First-principles data

| formula | system | functional | remark | ΔE$_B$(O 1s, initial state) with respect to the pristine-film O average [eV] | O 1s binding energy shift without final-state effects, relative to the same atom in the absence of the defect [eV] |
|---|---|---|---|---|---|
| InGaZnO$_4$ (amorphous) | O atom (bonded to 2 In and 2 Zn; 3.16 Å from the defect) at an O vacancy holding one H (charge +1; as H on metal; the missing O was bonded to 1 In, 1 Ga and 1 Zn; nearest metals Zn at 2.0 Å, Ga at 2.0 Å, In at 2.5 Å, Ga at 2.7 Å and Ga at 3.1 Å) | r2SCAN | not checked against measurements; a learned potential made the glass; without the cell's charged background, about 0.2 eV higher per unit of positive charge; with the core hole its sign may differ | 0.49 | -0.01 |